Computed values

Crystal; Symmetry; System; Functional; Remark; Result
monoclinic HfO2; P21/c; As on Hf's site, in its lowest form at each charge; HSE06; not checked against measurements; "(1+/1-) CTL above the VBM 2.33 eV; pressure coefficient of ε(+1/-1) − EV 32 meV/GPa; d(EC − ET)/dp, +1/-1 level -32 meV/GPa"
amorphous In-Ga-Zn oxide (In:Ga:Zn = 1:1:2); -; "O atom (bonded to 3 In and 1 Zn; 3.89 Å from the defect) at interstitial H (charge +1; as a hydroxyl; nearest metals Zn at 2.5 Å, Zn at 2.6 Å, In at 2.7 Å, In at 2.8 Å and Ga at 2.9 Å)"; LAK on r2SCAN geometries; "such values missed their lab check; a learned potential made the glass; includes a lasting rearrangement of the glass"; ¹⁷O quadrupole coupling constant (C_Q) -2.78 MHz